First-principles data

At the a mean-field microkinetic model on RPBE//rev-vdW-DF2 (worse than guessing on published processes) level, thermal ALD of Mo on Mo(110) from Mo((CH3)3CN)2(N(CH3)2)2, then O2, then NH3 (doses: 10 Pa for 2 s then 100 Pa for 10 s then 100 Pa for 10 s, with 5 s purges) (remark: this model missed its lab check; the model has no sink for the precursor's carbon, so any that stays limits growth; saturation is unsure, as dense layers rebuild the surface; no growth of Mo, with solid Mo4O11 favoured; that may be false, as this functional puts deposition too far uphill) shows a net Mo growth per cycle (100 °C) of 0.00 atoms/nm², a net Mo growth per cycle (200 °C) of 0.00 atoms/nm², a net Mo growth per cycle (300 °C) of 0.00 atoms/nm² and a net Mo growth per cycle (400 °C) of 0.00 atoms/nm².